First-principles data

Q: What does PET-OMat-S (machine-learned potential) give for cobalt diboride [Pmmn, No. 59]?
A: The lowest optical-branch frequency at the BZ center (negative for an imaginary mode) is 196.3 cm^-1.

Task: estimate the PBEsol result for silver indium ditelluride [I$\bar{4}$2d, No. 122].
Answer: lowest optical-branch frequency at the BZ center (negative for an imaginary mode) 30.58 cm^-1, average lattice thermal conductivity at 300 K 2.938 W/m-K, in-plane (⊥ c) lattice thermal conductivity at 300 K 2.897 W/m-K, κ$_L$ along the c axis at 300 K 3.021 W/m-K and lattice thermal conductivity (κ$_{xx}$ + κ$_{yy}$ + κ$_{zz}$)/3 at 300 K with one isotope per element 2.951 W/m-K
Measurements on AgInTe2 (I-42d) find a thermal conductivity of 0.015 W/(cm K) (chalcopyrite), a thermal conductivity of 0.8 W/(m K) (chalcopyrite, polycrystal, total thermal conductivity) and a thermal conductivity of 1.55 W/(m K) (chalcopyrite).

Q: What does r2SCAN give for CsKSe [P4$_2$/mmc, No. 131]?
A: The lowest optical-branch frequency at the BZ center (negative for an imaginary mode) is 46.04 cm^-1.

Task: estimate the PBEsol result for Cu$_2$HgGeTe$_2$SSe [Cm, No. 8] (uniaxially strained by -1.2% along [001]).
Answer: lowest optical-branch frequency at the BZ center (negative for an imaginary mode) 29.27 cm^-1

Task: estimate the SevenNet-l3i5 (machine-learned potential) result for BaCuAlSi$_2$ [I$\bar{4}$m2, No. 119].
Answer: lowest optical-branch frequency at the BZ center (negative for an imaginary mode) 59.88 cm^-1

Task: estimate the HSE06 result for ScTa$_3$Ag$_4$ [I4mm, No. 107].
Answer: lowest optical-branch frequency at the BZ center (negative for an imaginary mode) 70.43 cm^-1

Q: What does rVV10 give for SnGe3S4 [Pm] (-2.4% biaxial strain in the (001) plane)?
A: The lowest optical-branch frequency at the BZ center (negative for an imaginary mode) is 38.35 cm^-1.

Task: estimate the HISS result for Hf$_2$ZrIn$_3$ [Cmmm, No. 65].
Answer: lowest optical-branch frequency at the BZ center (negative for an imaginary mode) 110.8 cm^-1

Task: estimate the Stillinger-Weber (force field) result for ordered CdS$_{0.8}$Se$_{0.2}$ [R3m, No. 160] (pressurized to 6 GPa).
Answer: lowest optical-branch frequency at the BZ center (negative for an imaginary mode) 51.45 cm^-1

Task: estimate the PBEsol result for NaPbIrH$_6$ [F$\bar{4}$3m, No. 216].
Answer: lowest optical-branch frequency at the BZ center (negative for an imaginary mode) 66.50 cm^-1, ⟨ε$_∞$⟩ 5.786, long-wavelength refractive index n$_∞$ averaged over polarisation directions 2.405 and birefringence (n$_e$ − n$_o$) 0.000

Q: What does HSE06 give for AuAlS$_2$ [P2/c, No. 13] (uniaxially strained by +1.5% along [001])?
A: The lowest optical-branch frequency at the BZ center (negative for an imaginary mode) is 45.85 cm^-1.

Q: What does BEEF-vdW give for Cs$_2$AuCl [P4/mmm, No. 123]?
A: The lowest optical-branch frequency at the BZ center (negative for an imaginary mode) is 32.51 cm^-1.

Task: estimate the r2SCAN result for PbGe$_7$ [I$\bar{4}$2m, No. 121] (remark: metallic, and in good metals electrons carry most of the heat; the lattice part leaves out scattering by electrons, so may be too high).
Answer: lowest optical-branch frequency at the BZ center (negative for an imaginary mode) 59.66 cm^-1, average lattice thermal conductivity at 300 K 15.78 W/m-K, in-plane (⊥ c) lattice thermal conductivity at 300 K 16.49 W/m-K, κ$_L$ along the c axis at 300 K 14.36 W/m-K and lattice thermal conductivity (κ$_{xx}$ + κ$_{yy}$ + κ$_{zz}$)/3 at 300 K with one isotope per element 16.58 W/m-K

Q: What does PBEsol give for NaAg$_2$Cl$_3$ [Immm, No. 71]?
A: The lowest optical-branch frequency at the BZ center (negative for an imaginary mode) is -80.33 cm^-1, the ⟨ε$_∞$⟩ is 4.043 and the long-wavelength refractive index n$_∞$ averaged over polarisation directions is 2.011.

Q: What does PBEsol give for Zr6InGa [Pm-3]?
A: The lowest optical-branch frequency at the BZ center (negative for an imaginary mode) is 105.1 cm^-1, the electron-phonon coupling constant λ is 0.594 and the average distance an electron travels between collisions at 300 K is 2.818 nm.

Task: estimate the PET-OMat-S (machine-learned potential) result for kesterite copper zinc tin selenide.
Answer: lowest optical-branch frequency at the BZ center (negative for an imaginary mode) 57.14 cm^-1